When a shorted capacitor of wurtzite AlN (0001) between Pt(111) electrodes (8 cation planes thick, fcc Pt strained to fit the film, abrupt single-domain model, with 1/3 H added for each outermost cation at its top interface) is calculated with r²SCAN+rVV10 (remark: not checked against measurements; an electrode reconstructed), the difference between the polarities in the two interfaces' mean electron barrier (polarized up minus down) is 0.01 eV, the energy difference between the polarities (polarized up minus down) is 0.59 J/m² and the voltage on the top electrode that makes both polarities equally stable (to first order) is -0.22 V.
When an orthorhombic (Pca2_1) Hf<sub>0.5</sub>Zr<sub>0.5</sub>O<sub>2</sub>(001) ferroelectric capacitor with O-terminated RuO<sub>2</sub>(100) electrodes at zero bias (8 cation planes thick, ordered alloy, rutile RuO2 strained to fit the film, abrupt single-domain model, polarization counted from cubic fluorite, with 1 O added for each outermost cation at its top interface) is calculated with TASK on r²SCAN+rVV10 geometries (remark: not checked against measurements; carriers spilled into the film in r2SCAN+rVV10, so barriers and fields reflect a pinned band edge, not the interface; sensitive to spin), the difference between the polarities in the two interfaces' mean electron barrier (polarized up minus down) is 1.58 eV.
When an orthorhombic (Pca2_1) Hf<sub>0.5</sub>Zr<sub>0.5</sub>O<sub>2</sub>(001) ferroelectric capacitor with Ti-terminated TiN(111) electrodes at zero bias (8 cation planes thick, ordered alloy, rock-salt TiN strained to fit the film, abrupt single-domain model, polarization counted from cubic fluorite, with Ta in place of the metal of the electrode's first plane at its top interface) is calculated with r²SCAN+rVV10 (remark: not checked against measurements), the difference between the polarities in the two interfaces' mean electron barrier (polarized up minus down) is 0.46 eV, the energy difference between the polarities (polarized up minus down) is -0.29 J/m² and the voltage on the top electrode that makes both polarities equally stable (to first order) is 0.28 V.
When a wurtzite Al<sub>0.67</sub>Sc<sub>0.33</sub>N(0001) thin-film capacitor with its top and bottom Pt(111) electrodes shorted together (8 cation planes thick, ordered alloy with zigzag chains of the rarer cation, fcc Pt strained to fit the film, single domain, with 1/3 O added for each outermost cation at its top interface) is calculated with LDA on r²SCAN+rVV10 geometries (remark: not checked against measurements; an interface reacted), the difference between the polarities in the two interfaces' mean electron barrier (polarized up minus down) is -0.54 eV and the energy difference between the polarities (polarized up minus down) is -0.03 J/m².
We ran r²SCAN+rVV10 on a slab of Pca2_1 Hf<sub>0.5</sub>Zr<sub>0.5</sub>O<sub>2</sub>(111) in contact on both sides with the (111) surface of short-circuited platinum electrodes (6 cation planes thick, ordered alloy, fcc Pt strained to fit the film, abrupt single-domain model, polarization counted from cubic fluorite, with 1/2 O added for each outermost cation at its top interface) (remark: not checked against measurements; an electrode reconstructed) and found that its difference between the polarities in the two interfaces' mean electron barrier (polarized up minus down) is 0.31 eV, its energy difference between the polarities (polarized up minus down) is -0.67 J/m² and its voltage on the top electrode that makes both polarities equally stable (to first order) is 0.97 V.
When a shorted capacitor of polar (Pca21) Hf0.5Zr0.5O2 (111) between Ir(111) electrodes (6 cation planes thick, ordered alloy, fcc Ir strained to fit the film, abrupt single-domain model, polarization counted from cubic fluorite, with 1/2 H added for each outermost cation at its top interface) is calculated with r²SCAN+rVV10 (remark: not checked against measurements), the difference between the polarities in the two interfaces' mean electron barrier (polarized up minus down) is -0.19 eV, the energy difference between the polarities (polarized up minus down) is 0.00 J/m² and the voltage on the top electrode that makes both polarities equally stable (to first order) is -0.01 V.
We ran PBEsol on r²SCAN+rVV10 geometries on a shorted capacitor of tetragonal (P4mm) PbTiO3 (001) between RuO2-ended SrRuO3(001) electrodes (17 cation planes thick, ending in PbO, cubic perovskite SrRuO3 strained to fit the film, abrupt single-domain model, with Ca in place of all the outermost cations at its top interface) (remark: not checked against measurements; sensitive to spin; a band edge is near the Fermi level in r2SCAN+rVV10, so carriers may spill into the film) and found that its difference between the polarities in the two interfaces' mean electron barrier (polarized up minus down) is -0.13 eV.
We ran r²SCAN+rVV10 on wurtzite AlN(0001) sandwiched between short-circuited Ru(0001) electrodes (8 cation planes thick, hcp Ru strained to fit the film, abrupt single-domain model, with 1/3 N removed for each outermost cation at its top interface) (remark: not checked against measurements) and found that its difference between the polarities in the two interfaces' mean electron barrier (polarized up minus down) is -1.09 eV, its energy difference between the polarities (polarized up minus down) is 0.30 J/m² and its voltage on the top electrode that makes both polarities equally stable (to first order) is -0.11 V.
When a shorted capacitor of wurtzite Al0.67Sc0.33N (0001) between Ti-ended TiN(111) electrodes (8 cation planes thick, ordered alloy with zigzag chains of the rarer cation, rock-salt TiN strained to fit the film, single domain, with 1/3 O added for each outermost cation at its top interface) is calculated with RPBE on r²SCAN+rVV10 geometries (remark: not checked against measurements; the electrode is strained by up to 5.6%; an interface reacted; sensitive to spin; carriers spilled into the film in r2SCAN+rVV10, so barriers and fields reflect a pinned band edge, not the interface), the difference between the polarities in the two interfaces' mean electron barrier (polarized up minus down) is 0.28 eV.
When a shorted capacitor of wurtzite Al0.67Sc0.33N (0001) on Al(111) and under Ru(0001) (8 cation planes thick, ordered alloy with zigzag chains of the rarer cation, fcc Al and hcp Ru strained to fit the film, abrupt single-domain model) is calculated with r²SCAN+rVV10 (remark: not checked against measurements; an electrode reconstructed), the difference between the polarities in the two interfaces' mean electron barrier (polarized up minus down) is 0.29 eV, the energy difference between the polarities (polarized up minus down) is -0.84 J/m² and the voltage on the top electrode that makes both polarities equally stable (to first order) is 0.39 V.